Calculated properties

Q: What does DFT-r2SCAN give for GaLiK2F6 (Fm-3m) (at 10 GPa)?
A: The electron band mass is 0.75 m_0.

Q: What does DFT (LDA) give for Cd4GeSiO8 (P2/m) (+2.4% biaxial strain in the (010) plane, other dimensions held)?
A: The electron band mass is 0.14 m_0.

Q: What does DFT-PBEsol give for Pb7Se3Te4 (R-3m) (R-3m order with 43% unlike pairs)?
A: The electron band mass is 0.12 m_0.

Q: What does vdW-DF2 give for ZnCsP (P-6m2) (-1.6% uniaxial strain along [1-100])?
A: The electron band mass is 0.09 m_0.